First-principles data

hexagonal LiAlSi in P6₃mc, wavelength: 250, thickness: 10 by DFT (PBEsol) => optical reflectivity at a wavelength of 250 nm 75 %, plasmonic quality factor −ε1/ε2 at 250 nm 1.78, lightness L* 82, a* -5, b* -5, C*ab 7